- stannite SnHgCu2Se4 in I-42m, No. 121, Ta-for-Sn substitution, 1 in 4: HSE06 (remark: doubtful: it includes the strain energy of another functional's geometry) substitution energy 0.1 eV
- BaSrMgTaO6 in F-43m, Zr substituting for Sr, 1 in 4: SCAN+rVV10 (remark: doubtful: it includes the strain energy of another functional's geometry) substitution energy -4.1 eV
- AuNiSb in F-43m, Pt substituting for Au, 1 in 8: PET-OMat-S (machine-learned potential) substitution energy -0.2 eV
- copper metasilicate in Pmma, No. 51, Se-for-O substitution (2-fold site), 1 in 18: rVV10 (remark: not the ground state) substitution energy 4.1 eV
- hexagonal tungsten disilicide in P6222, No. 180, Cd-for-Si substitution, 1 in 18: PET-OMAD-S (machine-learned potential) substitution energy 2.0 eV
- SiGe in Cmc21, Bi substituting for Ge (next to 3 Ge and 1 Si), 1 in 18: HSE06 (remark: doubtful: it includes the strain energy of another functional's geometry) substitution energy 1.4 eV
- iridium triarsenide in Im-3, No. 204, Rh-for-Ir substitution, 1 in 8: r²SCAN substitution energy 0.0 eV
- La2CaSi2 in P4/mbm, No. 127, Ge-for-Si substitution, 1 in 12: r²SCAN substitution energy -0.4 eV
- PdSrP in P213, No. 198, In-for-Pd substitution, 1 in 8: r²SCAN substitution energy 1.7 eV
- n = 2 Ruddlesden–Popper Ti2Sr3O7, Re-for-Sr substitution (9-fold site), 1 in 12: BLYP (remark: doubtful: it includes the strain energy of another functional's geometry) substitution energy 8.2 eV
- HfCu2As2 in P-3m1, No. 164, S-for-As substitution, 1 in 18: r²SCAN+SOC (remark: doubtful: it includes the strain energy of another functional's geometry) substitution energy -0.2 eV
- VCoGe in F-43m, As substituting for Ge, 1 in 8: BEEF-vdW substitution energy 0.1 eV
- CdI2-type silicon disulfide, Li-for-Si substitution, 1 in 9: rev-vdW-DF2 substitution energy 2.1 eV
- BiSnAg in F-43m, No. 216, Mg-for-Ag substitution, 1 in 8: HSE06 (remark: doubtful: it includes the strain energy of another functional's geometry) substitution energy -0.4 eV
- Ta3B4 in Immm, No. 71, Sn-for-Ta substitution (7-fold site), 1 in 15: r²SCAN+D3(BJ)+SOC (remark: doubtful: it includes the strain energy of another functional's geometry) substitution energy 5.5 eV
- Pb3Zr5 in P63/mcm, No. 193, Ti-for-Zr substitution (8-fold site), 1 in 20: SG4 (remark: doubtful: it includes the strain energy of another functional's geometry) substitution energy 0.2 eV
- A15 Mo3Ge, Li-for-Mo substitution, 1 in 24: LDA (remark: doubtful: it includes the strain energy of another functional's geometry) substitution energy 0.7 eV
- Lu2C3N6 in R32, No. 155, As-for-N substitution, 1 in 18: vdW-DF2 (remark: doubtful: it includes the strain energy of another functional's geometry) substitution energy 2.6 eV
- CrRbC2O6 in R-3, No. 148, Ge-for-C substitution, 1 in 8: PBEsol (remark: doubtful: two programs disagree under PBEsol) substitution energy 0.9 eV
- chalcopyrite zinc germanium phosphide in I-42d, No. 122, Cu-for-Ge substitution, 1 in 8: r²SCAN (remark: doubtful) substitution energy 1.9 eV
- TaTi4Ge3 in C2/c, No. 15, Al-for-Ge substitution (next to 2 Ge and 8 Ti), 1 in 12: HSE06 substitution energy 0.8 eV
- Zn2HfY in P4/mmm, No. 123, Cd-for-Zn substitution, 1 in 16: MACE-MPA-0 (machine-learned potential) substitution energy 0.4 eV
- Mo4WGe10 in Fmmm, No. 69, Bi-for-Ge substitution (next to 5 Ge, 2 Mo and 3 W), 1 in 30: r²SCAN substitution energy 2.5 eV
- Cd3Zn3Se5Te in P3m1, Cl substituting for Se (site 2 of 5), 1 in 15: optB86b-vdW (remark: doubtful: it includes the strain energy of another functional's geometry) substitution energy 0.5 eV